Calculated properties

HSE06 predicts that Pt at the Si position (PtSi) in β-carborundum (3C polytype, charge 0, spin 1, about Cs symmetry, nucleus: C with 3 Si at 1.84 to 1.88 Å and 1 Pt at 2.04 Å, 2.04 Å from the atom with the most spin, mean of 2 alike) (remark: the ground state is unsure) has an isotropic ¹³C hyperfine coupling a of 9.68 MHz, an axial ¹³C hyperfine coupling b (A∥ = a + 2b) of 7.79 MHz, a net spin on the atom (in its Voronoi cell) of 0.198 electrons, a net s spin on the atom (in its PAW sphere) of 0.006 electrons and a net p spin on the atom (in its PAW sphere) of 0.096 electrons.